{"formula": "Al3O3(BO3)", "sg": "Pm", "xc": "r²SCAN", "rigidity modulus [GPa]": 80, "Young's modulus (Y) [GPa]": 202}
{"formula": "NbHfS3", "sg": "C2/m", "xc": "r²SCAN", "incompressibility [GPa]": 69}
{"formula": "Ba12CsO12", "sg": "Fmmm", "xc": "r²SCAN+rVV10", "magnetic moment [μB/atom]": 0.00}
{"formula": "Tc2NiO8", "sg": "C2/m", "xc": "r²SCAN+U+rVV10", "maximum local magnetic moment [μ_B]": 1.70, "saturation magnetization [T]": 0.00, "magnetic energy difference ΔE = E_other − EFM (lowest-energy other order) [meV per magnetic atom]": -1}